Simulation summary

Formula & Symmetry & System & Functional & Volume [Å³/atom] \\
\hline
Hf2RhV3 & R-3m & (0001) biaxial strain, ε = -1% & r2SCAN+SOC & 15.9 \\